BaZrHf<sub>2</sub>O<sub>7</sub> in C2 | SevenNet-0 (machine-learned potential) | compression modulus 124 GPa
Ga4Al3As7 in R3, at 4 GPa | DFT-HSE06 | computed smallest direct gap 2.397 eV | m<sub>h</sub>* (harmonic average over directions) 0.205 m₀